Computed values

Crystal; Space group; System; experimental value; Method; Remark; Result
Ag2InSn; P4/mmm; -; -; PBE; -; density of states within about 0.4 eV of the Fermi level 0.364 states/eV per atom
body-centered cubic potassium(001) slab; -; film 15.6 angstroms in thickness; -; r²SCAN; doubtful; "mean distance to the nearest neighbour 4.615 Å; distance between the film's outermost nuclei 13.28 Å; shortest distance between two atoms 4.590 Å"
Nb3Sn; Pm-3m; (111) surface, 4.8 Å film; -; PBEsol; -; surface energy 1.81 J/m²
Nb2O5 (niobium pentoxide); -; neutral oxygen-site vacancy (V_O) (site 1 of 5) in a sheet, 28-atom supercell; -; r²SCAN; -; ionization potential 6.95 eV
rock-salt titanium nitride(110) slab; Fm-3m; film 7.4 angstroms in thickness; TiN (Fm-3m): work function 4.5 eV; PBEsol; -; work function 3.13 eV
δ3-molybdenum mononitride; -; indium substitutional on molybdenum (In_Mo) (site 2 of 2), sublattice concentration 1/16; -; PET-OMAD-S (machine-learned potential); -; substitution energy 3.83 eV
ilmenite-type zinc metatitanate(0001) slab; -; film 9.2 angstroms in thickness; -; PBEsol; -; "mean distance to the nearest neighbour 1.886 Å; distance between the film's outermost nuclei 7.227 Å; shortest distance between two atoms 1.850 Å"
TaMo2ReS4Te4; Pm; -; -; PBE+D3(BJ); -; "mean distance from Mo to its 2 nearest neighbours 2.406 Å; mean distance from Ta to its 2 nearest neighbours 2.451 Å"
Nb2CS2; -; sheet; -; PBEsol; -; density of states within about 0.4 eV of the Fermi level 0.271 states/eV per atom
ordered Sn0.25Ge0.375Si0.375; P1; antimony substitutional on tin (Sb_Sn) (next to 3 Si and 1 Sn), sublattice concentration 1/8; -; MACE-MPA-0 (machine-learned potential); -; substitution energy 0.02 eV
rhombohedral bismuth(0001) slab; R-3m; film 7.8 angstroms in thickness; Bi (phase not stated): mean surface energy 0.55 J/m² (523 K, approximate value); PBE; doubtful: it includes the strain energy of another functional's geometry; surface energy 0.14 J/m²
bulk Janus 3R-MoSSe; -; two-dimensional crystal, 3-layer-thick film; -; r2SCAN+rVV10; -; cleavage energy 0.43 J/m²